Crystal, Case, Theory, Unrelaxed-ion elastic constant C33 [GPa]
polar orthorhombic Hf0.5Zr0.5O2 (space group 29) with cation-site La at 12.5% and compensating O vacancies on 3.12% of the O sublattice, "fully relaxed, one Hf14Zr14La4O62 special quasirandom structure (SQS), single-domain, x_1 along the long axis and x_3 along P, with P referenced to fluorite", r²SCAN+rVV10, 414